We ran ωB97M-V/SMD//B3LYP-D4 on the aqueous cleavage of the Si-O bond of Si(OH)2-O in the ring Si(OH)2O(Si(OH)2O) (a cluster model of strained SiO2) by HF (associative attack at 1 molar etchant, with 3 more water molecules included explicitly) (remark: this method missed its lab check) and found that its largest free energy barrier at 25 °C measured from the reactants or any preceding minimum is 25.2 kJ mol⁻¹, its base-10 logarithm of the per-bond Eyring rate in s⁻¹ at 25 °C and an etchant concentration of 1 mol L⁻¹ is 8.4 and its base-10 logarithm of the second-order rate constant per bond in L/(mol·s) from the Eyring equation at 25 °C and infinite dilution is 8.4.
When the reaction SiH4(g) → SiH3* + H* (dissociative adsorption) at the two atoms of one dimer (bare Si and bare Si) on clean Si(001)-(2×1) (2.36 nm² surface cell) is calculated with transition-state theory on HSE06-D3(BJ)//r²SCAN+rVV10 (remark: r2SCAN+rVV10 missed its lab check on barriers), the log10 of the rate coefficient in s⁻¹ for crossing the barrier out of the adsorbed state at 800 °C is 10.8 and the log10 of the rate coefficient in s⁻¹ for crossing the barrier out of the adsorbed state at 1000 °C is 11.0.
When SiHN(CH3)2* → SiN(CH3)2* + H* on the Si-terminated tetragonal WSi2(112) surface is calculated with RPBE//rev-vdW-DF2 (remark: not checked against measurements; the surface itself rearranges), the reaction energy for separately adsorbed reactants and products is -0.07 eV.
When the reaction toluidine → toluidine* (which only swaps a proton with the surface; toluidine = p-toluidine) on amorphous HfO2 with 6.7 OH per nm² (1.19 nm² cell, gas at 10 Pa) is calculated with transition-state theory on rev-vdW-DF2//r²SCAN+rVV10 (remark: this method missed its lab check on sticking probabilities; one patch of a glass that a learned potential made; other bonds change too; the step only swaps a proton, and leaves the molecule whole), the log10 kr (reverse reaction, kr in s⁻¹) at 250 °C is 2.1.
We ran r²SCAN+rVV10 on a surface W atom (bonded to H and 10 W; level with the adsorbate-free surface's top heavy atom; one of 3 alike) beside adsorbed atomic H on clean W(110) (0.88 nm⁻² coverage) and found that its bond distance R(W–H) is 2.04 Å, its minimum bond distance r_min(W–W) is 2.69 Å and its length of the longest tungsten–tungsten bond is 3.17 Å.
We ran PBE0-D3(BJ)//ωB97X-D3(BJ) on the gas-phase abstraction Ir(EtCp)(cod) + CH3 → Ir(cyclo[C(CH2CH2)CHCHCHCH])(cod) + CH4 (cod: 1,5-cyclooctadiene) (remark: the same calculation in ωB97M-V missed its lab check on activation energies) and found that its doublet TS enthalpy relative to isolated reactants (T = 298 K) is 39.1 kJ mol⁻¹.
When B-site Zn in cubic BN (q = -1) is calculated with r²SCAN + T-matrix (remark: not checked against measurements; the defect's scattering is probably a little low; a weak resonance can come from the cell's size), the resonance frequency for phonon scattering is 6.8 THz.
When the gas-phase reaction Al(CH3)3 + Si(OH)2(OSiH3)2 → Al(OSi(OH)(OSiH3)2)(CH3)2 + CH4 (second reactant: a molecular model of a geminal silanol; surface modeled: silica) is calculated with r²SCAN-D4//ωB97X-D3(BJ) (remark: not checked against measurements), the enthalpy of activation at 298 K (singlet pathway, from separated reactants) is -43.9 kJ mol⁻¹.